{"compound": "RuO2", "space_group": "P42/mnm", "system": "He trapped at a vacancy of O, He next to 3 Ru and 1 O", "method": "r²SCAN", "remark": "not checked against measurements; run without spin, though r2SCAN would give the crystal moments", "Eb of interstitial He to the vacancy (no ZPE, Eb > 0 for attraction) [eV]": 1.48}
{"compound": "cobalt disilicide (CoSi2)", "space_group": "Fm-3m", "system": "He at a vacancy trap on the Si sublattice, He adjacent to 7 Si and 6 Co", "method": "PBEsol on rescaled r²SCAN geometries", "remark": "not checked against measurements; a site further from the vacancy may bind it more", "Eb of interstitial He to the vacancy (no ZPE, Eb > 0 for attraction) [eV]": -0.02, "trapping energy of interstitial helium at the vacancy (positive if trapping is favourable, including r2SCAN zero-point energy) [eV]": -0.02}
{"compound": "WC", "space_group": "P-6m2", "system": "He trapped at a vacancy of W, He next to 6 C and 8 W", "method": "r²SCAN+rVV10 on rescaled r²SCAN geometries", "remark": "not checked against measurements", "Eb of interstitial He to the vacancy (no ZPE, Eb > 0 for attraction) [eV]": 3.91, "trapping energy of interstitial helium at the vacancy (positive if trapping is favourable, including r2SCAN zero-point energy) [eV]": 3.94}
{"compound": "titanium aluminide (TiAl)", "space_group": "P4/mmm", "system": "He at a vacancy trap on the Al sublattice, He coordinated by 5 Ti and 7 Al, one Ti atom displaced from its own site onto the Al sublattice", "method": "RPBE on rescaled r²SCAN geometries", "remark": "not checked against measurements; run without spin, though r2SCAN would give the crystal moments", "Eb of interstitial He to the vacancy (no ZPE, Eb > 0 for attraction) [eV]": 2.23, "trapping energy of interstitial helium at the vacancy (positive if trapping is favourable, including r2SCAN zero-point energy) [eV]": 2.28}